* (10-10)-oriented Zr3FeAl3Si2 surface (P-62m, no. 189), 17.1 Å thick film: HSE work function 3.60 eV
* TiPd5Cu2 (I4/mmm), (100) surface, 9.8 Å film: HSE12 work function 4.49 eV
* (0 1 0)-oriented Zr5In surface (Cmmm, no. 65), 20.4 Å thick film: HSE work function 3.71 eV
* (1 0 1)-oriented Ir2AuSi2 surface (I4/mmm, no. 139), 10.4 Å thick film: r²SCAN work function 4.60 eV